## Sn<sub>2</sub>H<sub>2</sub>Cl<sub>4</sub> [P2<sub>1</sub>/c, #14]
rMS-RPBEl results
remark: doubtful: it includes the strain energy of another functional's geometry
formation energy per atom: -0.4 eV/atom

## As<sub>3</sub>Se<sub>3</sub>O [P6<sub>3</sub>/m, #176]
r²SCAN results
formation energy per atom: -0.2 eV/atom

## CuLuBaS<sub>2</sub>Te [Cmcm, #63]
N12 results
remark: doubtful: it includes the strain energy of another functional's geometry
formation energy per atom: -1.4 eV/atom

## SnNS<sub>3</sub> [R-3, #148]
vdW-DF3-opt1 results
remark: doubtful: it includes the strain energy of another functional's geometry
formation energy per atom: 0.1 eV/atom

## WCrTa<sub>2</sub>N<sub>2</sub> [P2<sub>1</sub>/m, #11]
MS-PBEl results
remark: doubtful: it includes the strain energy of another functional's geometry
formation energy per atom: -0.6 eV/atom

## Ga2AlN3 [Cm], Cm order with 44% unlike pairs
PBEsol results
formation energy per atom: -0.9 eV/atom

## SnY<sub>4</sub>AsS<sub>2</sub> [P2/m, #10]
WC results
formation energy per atom: -1.7 eV/atom

## NiAgCu5 [R3m]
MS1 results
remark: doubtful: it includes the strain energy of another functional's geometry
formation energy per atom: 0.1 eV/atom